* an O vacancy near the interface of amorphous SiO2 on amorphous InGaZnO4, 3.3 Å into the amorphous InGaZnO4 from interface 1, at a site bonded to 1 Ga + 1 In + 2 Zn: r2SCAN (remark: one site in one model; one charge is only metastable; includes a wider rearrangement of the stack; not converged with the cell's size; a lower structure may be missing; the same calculation in HSE06 missed its lab check) transition level above valence band of amorphous InGaZnO4 (+2/+1) 2.77 eV
* near-interface Al_Ga in an a-Al2O3/a-InGaZnO4 stack, 2.2 angstroms inside the InGaZnO4 (amorphous) from interface 1: HISS (remark: one site in one model; includes a wider rearrangement of the stack; the same calculation in HSE06 missed its lab check) transition level above valence band of amorphous InGaZnO4 (+2/0) 1.90 eV